Calculated properties

According to RPBE on r2SCAN+rVV10 geometries, the Pt(001)/P4mm-PbTiO₃(001)/Pt(001) junction in short circuit (9 cation planes thick, ending in PbO, fcc Pt strained to fit the film, abrupt single-domain model) (remark: the same calculation in HSE06 missed its lab check; the film is so thin that its interfaces distort its middle) has an electron Schottky barrier height with polarization pointing away from the interface of 1.09 eV, an n-type SBH (polarization into the interface) of 0.82 eV, a p-type Schottky barrier with polarisation pointing away from the interface of 0.67 eV and a φ_Bp at the interface where P points from the film into the electrode of 0.93 eV.
According to spin-polarized r2SCAN+rVV10 on geometries relaxed without spin, the Ag(001)/P4mm-BaTiO₃(001)/Ag(001) junction in short circuit (17 cation planes thick, ending in TiO2, fcc Ag strained to fit the film, abrupt single-domain model) (remark: the same calculation in HSE06 missed its lab check; sensitive to the k-mesh; sensitive to spin; carriers spilled into the film in r2SCAN+rVV10, so barriers and fields reflect a pinned band edge, not the interface) has an electron Schottky barrier height with polarization pointing away from the interface of -0.22 eV, an n-type SBH (polarization into the interface) of -0.21 eV, a p-type Schottky barrier with polarisation pointing away from the interface of 2.41 eV and a φ_Bp at the interface where P points from the film into the electrode of 2.40 eV.